DFT results

| Formula | Case | Functional | Remark | Static permittivity perpendicular to c (at fixed strain) | Static permittivity along c (at fixed strain) |
|---|---|---|---|---|---|
| Ca-doped wurtzite ZnO with Ca on 25% of cation sites | (0001) film, -1% epitaxial strain, one Zn36Ca12O48 SQS supercell | DFT (LDA) | not checked against measurements | 8.49 | 9.95 |